DFT results

r²SCAN predicts that Fe2MoAl in Fm-3m has a states at the Fermi level of 0.54 per eV per atom.
r2SCAN+rVV10 gives AgV4S8 in Pm a states at the Fermi level of 0.16 per eV per atom.
r²SCAN predicts that Pd6Si in Cmcm has a states at the Fermi level of 0.45 per eV per atom.
r²SCAN predicts that ScCu4Au in F-43m has a states at the Fermi level of 0.54 per eV per atom.